According to DFT (r2SCAN), Ba6La2Ga4O15 in Cc, no. 9 has a B0 of 90 GPa. At the DFT (r2SCAN) level, Pd15InB8 in Cm shows a B0 of 171 GPa. According to r2SCAN+rVV10, Dy3CuSnSe7 in P63, no. 173 has a B0 of 59 GPa. According to DFT (r2SCAN), Ba4Nb2WO12 in R3m, no. 160 has a B0 of 118 GPa.